Within HISS, an Al vacancy near the interface of Si3N4 on the polar faces of Al0.25Ga0.75N (Al0.25Ga0.75N side of interface 1 (metal face (0001), against Si3N4), 5.8 Å deep, coordinated by 4 N) (remark: one site in one model; a metastable level in HSE06; the defect moves or rebonds away from this site; a broken-symmetry spin state; the same calculation in HSE06 missed its lab check) is found to have a trap energy ET − EV for the +2/+1 transition, with respect to the Al0.25Ga0.75N valence band of 0.49 eV.
an Al vacancy near the interface of SiO2 on the polar faces of Al0.25Ga0.75N (0.6 Å into the Al0.25Ga0.75N from interface 1, the metal face, (0001), of Al0.25Ga0.75N against SiO2, at a site bonded to 3 N + 1 O) was studied in HISS (remark: one site in one model; a metastable level in HSE06; a broken-symmetry spin state; the same calculation in HSE06 missed its lab check), where its trap energy ET − EV for the 0/-1 transition, with respect to the Al0.25Ga0.75N valence band equals 1.83 eV.